Calculated properties

crystal & symmetry & system & method & remark & result \\
\hline
dissociation of adsorbed CH$_3$CH$_2$I into adsorbed C$_2$H$_5$ and I on Mo(110) at an EtCp precoverage of 2.3 nm⁻² & - & surface cell area 1.75 nm² & optB88-vdW//rev-vdW-DF2 & the same calculation in rev-vdW-DF2 missed its lab check on clean surfaces' barriers; the barrier may be too high, as the path starts above the reactants' lowest state; the barrier may be too low, as DFT didn't follow the whole path; any barrier to entering the layer is left out & TS energy vs. gas-phase reactant -0.47 eV \\
theta-Al2O3 & C2/m & vacancy of O, on the O site with 3 Al neighbours at a mean 1.83 Å, net spin 0 μB at charge +2 and 1 μB at charge +1 & HISS & one charge is never the lowest (negative U); such values missed their lab check & relaxation energy in charge state +2, from the equilibrium geometry of charge state +1 2.61 eV; relaxation energy in charge state +1, from the equilibrium geometry of charge state +2 2.37 eV \\
wurtzite BeO & #186 & As at an interstitial site, defects of charge +3 at 1×10²⁰ cm⁻³, no scattering by free electrons or holes, mean over crystal directions & r2SCAN + T-matrix and Boltzmann transport & this method missed its lab check on dopants that give free carriers; the defect's scattering is probably a little low & relative reduction in κ$_{ph}$ (300 K) 74 %; thermal resistivity increment ΔW (300 K) 8.2 m K/kW \\
monoclinic ZrO$_2$ & #14 & Al substitutional on Zr neighboring a La substitutional on Zr, energetically preferred configuration in each charge state & HSE06 hybrid DFT & not checked against measurements & ΔE^f (q = -2, E$_F$ = E$_v$, hydrostatic, ΔV/V$_0$ = -1.5%) 171 meV; ΔE^f (q = -2, E$_F$ = E$_v$, hydrostatic, ΔV/V$_0$ = +1.5%) -143 meV; change in defect formation energy at -2% biaxial strain in the (001) plane for charge state -2, with the Fermi level at the VBM 275 meV; change in defect formation energy at +2% biaxial strain in the (001) plane for charge state -2, with the Fermi level at the VBM -238 meV; ΔE^f (q = -2, E$_F$ = E$_v$, σ ∥ [100], ε = -1%) 120 meV; ΔE^f (q = -2, E$_F$ = E$_v$, σ ∥ [100], ε = +1%) -120 meV \\
hydroxylated (0001) slab of wurtzite ZnO (bridging OH: 5.6 nm⁻²) & - & In atom (in C4H10In; bonded to 2 C, and to 2 O of the surface) of the adsorbed product of the step O-H* + InEt3 → O-InEt2* + C2H6, at a coverage of 0.92/nm² & HSE06 ΔSCF on r2SCAN+rVV10 geometries & its lab check passed, but had no case like this; the slab has an unscreened polarization field; the slab's own field lowers the top's lines by roughly 0.2 eV against the substrate's; its calibration, in a metal, may not carry over; the product may have lower forms & In 3d5/2 core ionization energy (relative to the vacuum level of the surface with no adsorbate, calibrated using one experimental peak) 447.31 eV \\
low-density amorphous InGaZnO$_4$ (4.75 g/cm³) & - & O atom (bonded to 1 In, 1 Ga and 1 Zn; 3.40 Å from the defect) at two interstitial H from a split H2 (charge 0; as one H on metal and a hydroxyl; the metals nearest to either H are In at 1.7 Å, Zn at 2.4 Å, Zn at 2.4 Å, In at 2.8 Å and Zn at 3.4 Å) & HSE06 on r2SCAN geometries & such values missed their lab check; a learned potential made the glass; the structure isn't a minimum in HSE06 & C_Q(¹⁷O) 4.49 MHz \\
an extra Ru atom in amorphous ZnSnO3 & - & Fermi level at mid-gap & r2SCAN meta-GGA & not checked against measurements; a learned potential made the glass; the cell was lower at charge +3, which isn't counted; charge or spin leaves the guest in some cells & ground-state charge state 4 e \\
reaction Al(CH3CH(CH2)CH3)3(g) + Ru(tmm)(CO)3(g) → RuAl(s) + 3 CH3C(CH2)CH3(g) + 4/3 CH3CCH(g) + 3 CO(g) + 11/6 H2(g) & - & tmm: trimethylenemethane & ωB97M(2) with measured sublimation enthalpies and rev-vdW-DF2's formation energy of the solid & the same calculation in ωB97M-V missed its lab check & heat of reaction at 298 K (ΔH) 4.42 eV \\
extra oxygen atom in an interstitial position near the SiO$_2$/SiC(11-20) boundary (4H polytype) & - & depth 0.4 Å in amorphous SiO$_2$ measured from interface 2, bonds to 1 C and 2 Si in the 0 charge state and to 2 Si in the -2 state & HISS & one site in one model; shallow levels aren't counted; its rebonding leaves an atom further out short of a bond; its depth differs with its charge & favoured charge state with the Fermi energy at the 4H-SiC VBM 0.00 e; equilibrium defect charge with E$_F$ aligned to the bottom of the conduction band of 4H-SiC -2 e \\
bare W(110) surface & - & band of the Mo-Cl stretch of Cl bonded to Mo and W (mixed with the Mo-Cl stretch of Cl bonded to Mo and two W; one mode per cell) at the reacting site before the step MoCl3* → MoCl2* + Cl* (earlier: MoCl5 dissociates at its bond to Cl, then the fragment gives Cl to the face), cell area 1.1 nm² & rev-vdW-DF2 & not checked against measurements; one Cl had left the Mo atom beforehand, which the equation doesn't show & per-cell infrared absorption intensity for light polarized normal to the surface 0.2 km/mol \\
elementary step *BH → *B + *H on Rh(100) & - & - & rev-vdW-DF2 & not checked against measurements & energy change of the surface reaction, each species adsorbed on its own -0.35 eV \\
H-covered InN(000-1) & - & reaction NH2(g) + H* → NH3(g) (abstraction by a radical) at a surface N atom, H on three top atoms in four, 1.30 nm² cell & HSE06-D3(BJ)//r2SCAN+rVV10 & not checked against measurements & pre-reaction adsorption energy, negative when bound -0.59 eV; energy change on going from the separated reactants to the separated products -0.07 eV; reaction energy excluding product desorption (separated reactants to adsorbed products) -0.53 eV; desorption energy of the gaseous product 0.46 eV \\